DFT results

[r2SCAN+rVV10] Cs-Mn-Bi compound CsMnBi (P4/nmm): energy separation to the next valence band of the same spin = 0.00 eV
[DFT-r2SCAN] Yb2(C2O4)(HPO3)2·4H2O (P-1): elastic tensor component C44 = 21.7 GPa, elastic tensor component C55 = 19.0 GPa, elastic tensor component C66 = 31.3 GPa, elastic tensor component C14 = -0.8 GPa, elastic tensor component C15 = 6.8 GPa, elastic tensor component C16 = -7.4 GPa
[DFT-r2SCAN] SrYZn10 (Pmmm) (remark: metallic, and in good metals electrons carry most of the heat): K/μ = 1.63, longitudinal acoustic velocity = 4.60 km s⁻¹, transverse speed of sound = 2.67 km s⁻¹, v_m = 2.96 km s⁻¹, T_Debye = 341 K, minimum lattice contribution to the thermal conductivity = 0.83 W m-1 K-1
[r2SCAN+rVV10] Si2NCl5 (P21/c): electron DOS effective mass = 0.64 m_e, effective density of states at the conduction band edge at 300 K = 1.3e+19 cm^-3, ΔE to next CB = 0.31 eV, hole eff. mass = 11 m_e, effective hole mass for density of states calculations = 12 m_e, N_V (300 K) = 1e+21 cm^-3